r2SCAN gives V4Ru3Co (P4/mmm) an average DOS within approximately ±0.4 eV of the Fermi level of 0.945 states/eV per atom, an electron spin polarization in an energy window around E_F of 60.73 % and a largest on-site spin moment of 1.507 μ_B.